First-principles data

N on O's site with added H near the interface of amorphous Al2O3 on amorphous In3GaZn2O8, 6.9 Å into the amorphous In3GaZn2O8 from interface 1 by r²SCAN (remark: one site in one model; one charge is only metastable; the glass itself may hold the carrier; includes a wider rearrangement of the stack; an unsure charge correction; its depth differs with its charge; the same calculation in HSE06 missed its lab check) → +5/+4 trap level above the valence band edge of amorphous In$_{3}$GaZn$_{2}$O$_{8}$ 1.28 eV